{"compound": "O vacancy with added N near the interface of monoclinic HfO2(001) on amorphous SiO2", "system": "interface 1, 0.2 Å deep in the monoclinic HfO2", "method": "HSE06", "remark": "one site in one model; a lower electronic state wasn't relaxed; includes a wider rearrangement of the stack; this method missed its lab check", "E(+3/+2) − Ev, m-HfO2 [eV]": 1.44}